Simulation summary

* WC-type niobium nitride (space group P-6m2, No. 187), Cd replacing Nb (CdNb), substitution level 1/18: OFR2 density of states within about 0.4 eV of the Fermi level 0.221 states/eV per atom
* cubic Mo6CuPt (space group Pm-3, No. 200): AM05 (remark: doubtful) density of states within about 0.4 eV of the Fermi level 0.917 states/eV per atom
* tetragonal MgYScPd3 (space group I4/mmm, No. 139): r2SCAN density of states within about 0.4 eV of the Fermi level 0.479 states/eV per atom, shear modulus (Hill average) 32.87 GPa, Young's modulus (Hill average) 89.16 GPa, energy of mixing from MgSc2Pd3 and MgY2Pd3 in the P4/mmm structure 19.13 meV/atom, Poisson's ratio (Hill average) 0.356, longitudinal speed of sound in a polycrystal 4.534 km/s
* tetragonal Sc2LiAl2 (space group P4/mbm, No. 127): WC density of states within about 0.4 eV of the Fermi level 0.783 states/eV per atom
* trigonal NbWMoS6 (space group P3m1, No. 156), neutral S-on-W antisite (SW), 36-atom simulation cell: r2SCAN+SOC density of states within about 0.4 eV of the Fermi level 0.351 states/eV per atom
* hexagonal Co2Al5 (space group P63/mmc, No. 194), Sn replacing Al (SnAl) (next to 6 Al and 6 Co), substitution level 1/20: r2SCAN density of states within about 0.4 eV of the Fermi level 0.276 states/eV per atom
* rhombohedral Ta3TiVC5 (space group R3m, No. 160), neutral vanadium-on-Ti antisite, 40-atom simulation cell: HISS density of states within about 0.4 eV of the Fermi level 0.253 states/eV per atom
* NbWMoSe6 (space group Cm): GFN1-xTB (tight binding) density of states within about 0.4 eV of the Fermi level 0.599 states/eV per atom
* MgMoPd6 (space group P4/mmm), Cu substituting for Pd (next to 4 Mo and 8 Pd), 1 in 24: BEEF-vdW density of states within about 0.4 eV of the Fermi level 0.617 states/eV per atom, net spin moment of the cell 0.003 μB, largest spin moment on one atom 0.000 μB
* Y5SnS4 (space group I4/m), C substituting for S, 1 in 12: PBEsol density of states within about 0.4 eV of the Fermi level 0.332 states/eV per atom
* Pt3In7 (space group Im-3m), Sn substituting for Pt, 1 in 12: PBEsol density of states within about 0.4 eV of the Fermi level 0.256 states/eV per atom
* rhombohedral Mg2Fe3P (space group R-3m, No. 166), neutral Mg-on-Fe antisite (MgFe), 24-atom simulation cell: PBEsol (remark: not the ground state) density of states within about 0.4 eV of the Fermi level 0.733 states/eV per atom, spin polarisation near the Fermi level -29.39 %, net spin moment of the cell 15.98 μB, largest spin moment on one atom 1.681 μB
* triclinic SrPd2Bi2 (space group P-1, No. 2): PBEsol density of states within about 0.4 eV of the Fermi level 0.469 states/eV per atom
* tetragonal InAl8 (space group I4/mmm, No. 139), neutral In-on-Al antisite (InAl) (next to 10 Al and 2 In), 27-atom simulation cell: HSEsol+SOC (remark: doubtful) density of states within about 0.4 eV of the Fermi level 0.394 states/eV per atom
* SrCuP (space group P-6m2), neutral He interstitial, 24-atom cell: r2SCAN+SOC density of states within about 0.4 eV of the Fermi level 0.174 states/eV per atom
* Sr3Ag2 (space group R-3): PBEsol density of states within about 0.4 eV of the Fermi level 0.740 states/eV per atom
* trigonal In3Al5N6P2 (space group P3m1, No. 156), Mg replacing Al (MgAl) (site 2 of 5), substitution level 1/15: PBEsol density of states within about 0.4 eV of the Fermi level 0.087 states/eV per atom
* orthorhombic Sc4Sb3Se (space group Pmm2, No. 25), Te replacing Se (TeSe), substitution level 1/4: LDA density of states within about 0.4 eV of the Fermi level 0.410 states/eV per atom
* rhombohedral Ti7TaC4 (space group R3m, No. 160): r2SCAN+rVV10 density of states within about 0.4 eV of the Fermi level 0.537 states/eV per atom
* monoclinic Sc6ZnSe5 (space group C2/m, No. 12), neutral vacancy on the Se sublattice (VSe) (site 1 of 3), 36-atom simulation cell: HSE06 density of states within about 0.4 eV of the Fermi level 0.324 states/eV per atom
* rhombohedral La3Y3ScSe8 (space group R-3m, No. 166), neutral Sc-on-La antisite (ScLa), 30-atom simulation cell: HISS density of states within about 0.4 eV of the Fermi level 0.405 states/eV per atom
* enargite-type Cu3SbS4, Sc replacing Cu (ScCu) (site 2 of 2), substitution level 1/12: PBEsol density of states within about 0.4 eV of the Fermi level 0.382 states/eV per atom
* tetragonal Ir2RhPt (space group P4/mmm, No. 123): r2SCAN+SOC density of states within about 0.4 eV of the Fermi level 1.223 states/eV per atom
* cubic Zr6AuSn (space group Pm-3, No. 200): HSE06 density of states within about 0.4 eV of the Fermi level 0.621 states/eV per atom
* tetragonal KLaFe2O6 (space group P4/mmm, No. 123): r2SCAN density of states within about 0.4 eV of the Fermi level 0.177 states/eV per atom, spin polarisation near the Fermi level 11.86 %, largest spin moment on one atom 3.308 μB
* monoclinic Zr10CrSb4As (space group C2, No. 5), neutral Sb self-interstitial (Sb(i)), 32-atom simulation cell: MGGAC density of states within about 0.4 eV of the Fermi level 0.687 states/eV per atom
* rhombohedral LaNiO3 (space group R-3c, No. 167), Br replacing O (BrO), substitution level 1/24: PBEsol density of states within about 0.4 eV of the Fermi level 0.418 states/eV per atom, net spin moment of the cell 0.000 μB, largest spin moment on one atom 0.000 μB
* tetragonal Ta2Ru5Co (space group P4/mmm, No. 123), neutral vacancy on the Ta sublattice (VTa) (next to 4 Co and 8 Ru), 32-atom simulation cell: PBEsol density of states within about 0.4 eV of the Fermi level 1.234 states/eV per atom, net spin moment of the cell 0.000 μB, largest spin moment on one atom 0.000 μB
* tetragonal La2Ag3CuSn4 (space group P-4m2, No. 115), neutral vacancy on the Sn sublattice (VSn) (site 2 of 3), 30-atom simulation cell: HSE06 density of states within about 0.4 eV of the Fermi level 0.345 states/eV per atom
* Sr2Cu3O5 (space group Cmmm), Br substituting for O (site 1 of 3), 10% Br: LDA density of states within about 0.4 eV of the Fermi level 0.238 states/eV per atom
* tetragonal Mg2ZrPt3 (space group P4/mmm, No. 123): HSE06 density of states within about 0.4 eV of the Fermi level 0.392 states/eV per atom
* tetragonal RhPtPd6 (space group P4/mmm, No. 123), neutral vacancy on the Rh sublattice (VRh), 32-atom simulation cell: PBEsol density of states within about 0.4 eV of the Fermi level 1.672 states/eV per atom